Task: estimate the HSE03+SOC result for YNiAl [P-62m].
Answer: calculated bandgap 0.00 eV

Q: What does WC give for AuAl [P4/nmm]?
A: The calculated bandgap is 0.00 eV.
In experiments on AuAl (phase not stated), the band gap is 0 eV (metallic, no gap).

Task: estimate the HSE06 result for Sc2AgCu [Cmcm].
Answer: average DOS within approximately ±0.2 eV of the Fermi level 0.530 states/eV per atom

Q: What does r²SCAN give for Ag2CaSrCl6 [R3]?
A: The calculated density is 3.434 g/cm^3, the average nearest-neighbor distance is 2.713 Å, the lattice parameter a is 6.984 Å, the unit cell dimension c is 19.10 Å and the average distance from the Sr site to its 6 nearest neighbors is 2.897 Å.

Q: What does r2SCAN+SOC give for La3LuS4 [Cmmm]?
A: The average volume per atom is 23.9 Å³ per atom.

Q: What does TM give for Cu3S2 [R32]?
A: The average volume per atom is 14.5 Å³ per atom.

Task: estimate the LC-ωPBE result for BaCa2Zn3O3S3 [R3].
Answer: aggregate shear-wave velocity VS 2.923 km s⁻¹ and elastic-constant Debye temperature TD 369.2 K

Q: What does r²SCAN give for Mn2Bi [P4/nmm] (remark: not the ground state)?
A: The calculated density is 8.721 g/cm^3 and the lattice parameter a is 4.135 Å.